## eulytite (Bi$_4$Si$_3$O$_{12}$), hole-type charge carriers
HSE06 with spin–orbit coupling results
largest ratio of power factor to scattering time at 300 K: 8.6 ×10¹⁰ W/(m K² s)
largest ratio of power factor to scattering time at 600 K: 16 ×10¹⁰ W/(m K² s)
largest ratio of power factor to scattering time at 900 K: 18 ×10¹⁰ W/(m K² s)